DFT results

r²SCAN gives Ar migration by the interstitial mechanism in ZnS (F-43m) (zinc-blende, charge 0) (remark: The lowest form's or the saddle's largest moves, in the smaller cell and then in HSE06, add up to over 0.8 Å, so HSE06's value is less sure) a migration energy (E$_m$) for three-dimensional transport of 0.08 eV.
r2SCAN with HSE06 band edges gives a F vacancy in BaZnGaF$_7$ (#14) (site 4e, (x, y, z) = (0.02, 0.52, 0.73), μ limit with the lowest defect E$_{form}$) (remark: further charges may be stable) a defect formation energy at the valence band maximum (q = +1) of -3.81 eV, a defect formation energy at the valence band maximum (q = 0) of 1.93 eV and a defect formation energy at the valence band maximum (q = -1) of 6.84 eV.
r²SCAN predicts that the (100) surface of PuMoB4 (Pbam) (ending in B over PuMoB2) has a local magnetic moment of the topmost Pu atoms of 4.77 Bohr magnetons.
r²SCAN predicts that the Ca$_4$N$_2$S(001) surface (#63) (top layer a half layer of CaS, then Ca) has a depth of empty surface states below the conduction band minimum of 1.16 eV and an azimuthally averaged tensile surface stress of 0.0 N/m.
r2SCAN with HSE06 band edges gives a N dopant on an O site in BaMg$_3$(CO$_3$)$_4$ (#155) (Wyckoff position 9e at (0.59, 0, 0.5)) an unpaired-spin count for q = +1 of 0.00, an unpaired-spin count for q = 0 of 1 and an unpaired-spin count for q = -1 of 0.00.
r²SCAN gives the Sr$_2$Cu(PO$_4$)$_2$(001) surface (#12) (top layer O, then O and Sr) an out-of-plane displacement of outer oxygen atoms (positive away from the slab centre) of -0.04 Å.
r2SCAN+rVV10 with HSE06 band edges gives Cl on O's site in HfMo2O8 (P-31c) (site 12i at 0.05 0.36 0.8, in the growth that favours it most) (remark: further charges may be stable) a defect formation energy at the valence band maximum (q = +1) of -2.13 eV and a defect formation energy at the valence band maximum (q = 0) of 1.44 eV.
r²SCAN gives the HfTiCu$_2$Sn$_4$(100) surface (#99) (top layer HfCuSn$_2$, then TiCuSn$_2$) a work function φ of 4.32 eV.
HSE predicts that a random substitutional alloy of Al$_{0.75}$Ga$_{1.25}$Se$_3$ (#9) has a calculated band gap of 2.39 eV.
r2SCAN+rVV10 with HSE06 band edges predicts that a vanadium dopant on a Cd site in Cd$_3$BeSe$_4$ (#215) (at the allowed chemical potentials that minimize its formation energy) has a defect formation energy at the valence band maximum (q = +3) of 0.12 eV, a defect formation energy at the valence band maximum (q = +2) of -0.35 eV, a defect formation energy at the valence band maximum (q = +1) of -0.27 eV, a defect formation energy at the valence band maximum (q = 0) of 1.11 eV and a defect formation energy at the valence band maximum (q = -1) of 4.02 eV.
r²SCAN predicts that the Ba$_2$CuF$_6$(110) surface (#64) (top layer F, then Ba, from the bulk band edges) has an ionization potential of 5.17 eV.
r²SCAN gives a dilute La solute in Ca2Zn15Ga2 (R-3m) (remark: it replaces Ca) a dissolution enthalpy under solute-saturated conditions of 0.09 eV and a change in volume on solute incorporation of 4.8 Å³ per solute atom.
r2SCAN with HSE06 band edges gives a F dopant on a Te site in Cu$_2$CdGeTeS$_3$ (#8) (at the allowed chemical potentials that minimize its formation energy) a defect formation energy at the valence band maximum (q = +1) of 0.44 eV and a defect formation energy at the valence band maximum (q = -1) of 2.06 eV.
r2SCAN+rVV10 with HSE06 band edges gives FeOCl-type titanium nitride bromide an n-type doping limit (E$_{CBM}$ − E$_F$) of -0.71 eV.
r2SCAN with HSE06 band edges gives a Zr dopant on a Pr site in BaPr$_2$Sc$_2$O$_7$ (#136) a number of unpaired electrons outside 4f shells in charge state +1 of 0.00, a number of unpaired electrons outside 4f shells in charge state 0 of 1 and a number of unpaired electrons outside 4f shells in charge state -1 of 0.00.
r²SCAN gives the NiCuSb$_2$(10$\bar{1}$0) surface (#164) (top layer Sb, then NiCu) an out-of-plane displacement of outer antimony atoms (positive away from the slab centre) of -0.17 Å.